First-principles data

When ordered CsAl0.5Ga0.5C2O6 (P-1) (-1% uniaxial strain along [100]) is calculated with mBJ, the strong optical absorption onset E_onset at 10 μm⁻¹ is 7.369 eV, the 589 nm reflectivity is 4.734 %, the real part of the complex refractive index at 589 nm is 1.556, the imaginary part of the refractive index at 589 nm is 0.000, the real part of the complex refractive index at 193 nm is 1.743 and the imaginary part of the refractive index at 193 nm is 0.000.

We ran r2SCAN on Bi2Te3 (P21/m) and found that its strong optical absorption onset E_onset at 10 μm⁻¹ is 1.409 eV, its 589 nm reflectivity is 57.67 %, its imaginary part of the refractive index at 589 nm is 2.957, its real part of the complex refractive index at 193 nm is 1.146 and its imaginary part of the refractive index at 193 nm is 1.103. Measurements on Bi2Te3 (R-3m) find a refractive index of 9 (at 15000 nm).

When Sr2CaB6O12 (R-3) (on the lattice of Ba2CaB6O12) is calculated with PBEsol, the strong optical absorption onset E_onset at 10 μm⁻¹ is 6.588 eV, the 589 nm reflectivity is 7.156 %, the real part of the complex refractive index at 589 nm is 1.730, the imaginary part of the refractive index at 589 nm is 0.000, the real part of the complex refractive index at 193 nm is 2.233 and the imaginary part of the refractive index at 193 nm is 0.103.

When double perovskite Sr2AlTaO6 (Fm-3m) (+1.5% biaxial strain in the (110) plane) is calculated with mBJ, the strong optical absorption onset E_onset at 10 μm⁻¹ is 5.562 eV, the 589 nm reflectivity is 10.43 %, the real part of the complex refractive index at 589 nm is 1.954, the imaginary part of the refractive index at 589 nm is 0.000, the real part of the complex refractive index at 193 nm is 1.954 and the imaginary part of the refractive index at 193 nm is 1.359.

When Al2PbZrO6 (R3) is calculated with GW (G₀W₀@r2SCAN), the strong optical absorption onset E_onset at 10 μm⁻¹ is 5.607 eV, the 589 nm reflectivity is 12.24 %, the real part of the complex refractive index at 589 nm is 2.076, the imaginary part of the refractive index at 589 nm is 0.000, the real part of the complex refractive index at 193 nm is 2.511 and the imaginary part of the refractive index at 193 nm is 0.184.

When ordered Si0.5Ge0.5 (P-4m2) is calculated with SCAN, the strong optical absorption onset E_onset at 10 μm⁻¹ is 2.232 eV, the 589 nm reflectivity is 42.23 %, the real part of the complex refractive index at 589 nm is 4.700, the imaginary part of the refractive index at 589 nm is 0.224, the real part of the complex refractive index at 193 nm is 0.971 and the imaginary part of the refractive index at 193 nm is 2.786.

We ran r2SCAN on ordered In0.25Ga0.5Al0.25Sb (Fmm2) and found that its strong optical absorption onset E_onset at 10 μm⁻¹ is 1.661 eV, its 589 nm reflectivity is 42.55 %, its real part of the complex refractive index at 589 nm is 4.273, its imaginary part of the refractive index at 589 nm is 1.395, its real part of the complex refractive index at 193 nm is 0.780 and its imaginary part of the refractive index at 193 nm is 2.236.

When ordered SrHf0.5Ti0.5O3 (P4/mmm) is calculated with B1WC, the strong optical absorption onset E_onset at 10 μm⁻¹ is 4.461 eV, the 589 nm reflectivity is 13.11 %, the real part of the complex refractive index at 589 nm is 2.135, the imaginary part of the refractive index at 589 nm is 0.000, the real part of the complex refractive index at 193 nm is 2.034 and the imaginary part of the refractive index at 193 nm is 0.581.